Simulation summary

[ωB97X-D3(BJ)] gaseous TiOF2, name: difluorooxotitanium: E_ZPE = 0.194 eV
[ωB97X-D3(BJ)] gaseous GaH2Me, name: dihydrido(methyl)gallium: E_ZPE = 1.323 eV, lowest harmonic vibrational frequency = 20 cm⁻¹, highest harmonic frequency = 3159 cm⁻¹
[ωB97X-D3(BJ)] gaseous MoH(CO)2⁻, triplet, anion of: dicarbonylhydridomolybdenum (remark: a ground state's spin is unsure): E_ZPE = 0.551 eV, lowest harmonic vibrational frequency = 119 cm⁻¹, highest harmonic frequency = 1936 cm⁻¹
[ωB97X-D3(BJ)] gaseous C6F14⁻, doublet, much stretched, anion of: perfluorohexane: E_ZPE = 2.047 eV